DFT results

[r²SCAN+rVV10] Sr6BiSe4 (Cmcm): Sr–Se nearest-neighbor distance = 3.05 Å, Sr–Bi nearest-neighbor distance = 3.35 Å
[HSE06] NbVO4 (C2): size of the largest magnetic moment inside any vanadium atomic sphere = 1.54 μB
[r2SCAN] Y3Zn3Ge2 (Cmcm): CIELAB lightness L* = 75, a* = -2, CIE 1976 b* coordinate = 8, C* (CIELAB color) = 8
[r²SCAN+rVV10] C8H7ClO (P2_12_12_1): C–H nearest-neighbor distance = 1.08 Å, C–O nearest-neighbor distance = 1.23 Å, NN C–C separation = 1.38 Å, C–Cl nearest-neighbor distance = 1.73 Å
[r2SCAN] Rh3IrZn2 (P4/mmm): ΔE_f = -0.24 eV/atom
[r2SCAN] SrSb2B4O12 (C2/c), Sb-121 Mossbauer data: mean IS (vs. InSb) = 8.85 mm/s
[r²SCAN+rVV10] Cs2PbCdBr6 (Fm-3m): average QTAIM atomic volume of Cs = 42.2 Å^3, average QTAIM atomic volume of Pb = 23.6 Å^3, average QTAIM atomic volume of Cd = 16.5 Å^3, average QTAIM atomic volume of Br = 40.2 Å^3
[r2SCAN] YThOsGa (Amm2): volume-normalized absorption cross section of a small nanosphere in water (400–700 nm) = 13 μm²/μm³, volume-normalized absorption cross section of a small nanosphere in water (700–1350 nm) = 4.2 μm²/μm³
[r2SCAN] ZnNi5Se8 (F-43m) (remark: metallic, and in good metals electrons carry most of the heat): K/μ = 2.75, longitudinal wave speed c_L = 4.39 km s⁻¹, v_t = 2.17 km s⁻¹, Debye velocity = 2.44 km s⁻¹, Θ_D = 274 K, minimal lattice thermal conductivity (k_min) = 0.69 W/mK
[r²SCAN+rVV10] PtBi4 (I4_1/a): ⟨ε_2^inter⟩ (800–2500 nm) = 63
[r²SCAN+U] LiMn3(HPO4)2(PO4) (C2/c): H NQCC (absolute value) = 0.080 MHz, maximum hydrogen nuclear quadrupole resonance (NQR) frequency = 0.068 MHz
[r2SCAN] Sc3Cu2Ag (P4/mmm): K_0 = 93 GPa